Simulation summary

Formula  System  Functional  Remark  log10 of the ratio of the uptake rate on bare Si to that on Al₂O₃ at 400 °C
pristine p(2×2) Si(100) with tilted dimers versus an amorphous Al₂O₃ surface with a coverage of 7.2 OH per nm²  initial uptake of BCl3 with no inhibitor, p_precursor = 10 Pa  transition-state theory on rev-vdW-DF2//r2SCAN+rVV10 (no better than guessing on published processes)  this method missed its lab check on sticking probabilities; first steps on ideal surfaces, not a film's selectivity; one patch of a glass that a learned potential made; the slab has a lower form; this approach missed its lab check on selectivity; uptake on bare Si may be too high  -0.8